HISS predicts that Al2BaO4 in C2, No. 5 (ε_[001] = -3.6%, uniaxial) has a calculated bandgap of 6.85 eV. Experiment gives unstrained Al2BaO4 (P63) a band gap of 5.8 eV (approximate).